Calculated properties

Within DFT (r2SCAN), the (11-20) surface of ZnAlPS in R3m (9.6 Å thick layer) is found to have a surface energy of 0.8 J/m².
Within SevenNet-l3i5 (machine-learned potential), the (100) surface of Ca2BiF in P21/c (8.8 Å thick layer) is found to have a surface energy of 0.4 J/m².
Within DFT-PBEsol, the (001) surface of CsKO in C2/m (20.3 Å film) is found to have a surface energy of 0.2 J/m².
The (110) surface of GaAsO4 in C2221 (5.0 Å thick layer) was studied in HSE12s (remark: doubtful: it includes the strain energy of another functional's geometry), where its surface energy equals 0.6 J/m².
Within DFT (r2SCAN), the (10-10) surface of Sr5Mg in P-62m (18.2 Å thick layer) is found to have a surface energy of 0.4 J/m².
The (110) surface of V4CrMn in P4/mmm (4.1 Å thick layer) was studied in DFT (r2SCAN), where its surface energy equals 3.1 J/m².
The (11-20) surface of BaIrGeO6 in P312 (5.1 Å thick layer) was studied in DFT-PBEsol (remark: not the ground state), where its surface energy equals 0.6 J/m².
Within DFT-PBEsol, the (101) surface of rutile SnO2 in P42/mnm (8.0 Å film) is found to have a surface energy of 1.6 J/m².
Within DFT-PBEsol, the (001) surface of TaO2 in P21/c (10.1 Å thick layer) is found to have a surface energy of 1.0 J/m².
Within MACE-MPA-0 (machine-learned potential), the (110) surface of anatase-type ZrO2 in I41/amd (5.7 Å thick layer) is found to have a surface energy of 1.2 J/m². Experiment gives ZrO2 (monoclinic, P21/c) a mean surface energy of 3.4 J/m² (surface enthalpy, anhydrous surface, averaged over facets, calorimetry on nanoparticles).
The (001) surface of LiCdBO3 in P-1 (11.0 Å thick layer) was studied in PET-OMAD-S (machine-learned potential), where its surface energy equals 0.3 J/m².
The (010) surface of Ru3Ga2Al in Cmmm (6.3 Å film) was studied in DFT (LDA) (remark: doubtful: it includes the strain energy of another functional's geometry), where its surface energy equals 2.1 J/m².